crystal & system & functional & remark & initial-state Ga 1s binding energy relative to the average for gallium in the defect-free film [eV] & initial-state ΔBE(Ga 1s) vs. the same atom without the defect [eV] \\
\hline
amorphous InGaZnO4 generated with a cooling rate of 270 K/ps & Ga atom (bonded to 5 O; to 4 O without the defect; 3.57 Å from the defect) at interstitial H (charge -1; as a hydroxyl; nearest metals Zn at 2.4 Å, Ga at 2.4 Å, Ga at 2.8 Å, Ga at 3.4 Å and Ga at 3.6 Å) & DFT-r2SCAN & not checked against measurements; a learned potential made the glass; metals trap two of the electrons, and in HSE06 such forms are almost never as stable as charge +1; includes a lasting rearrangement of the glass; without the cell's charged background, about 0.2 eV higher per unit of positive charge; with the core hole its sign may differ & -0.30 & -0.45 \\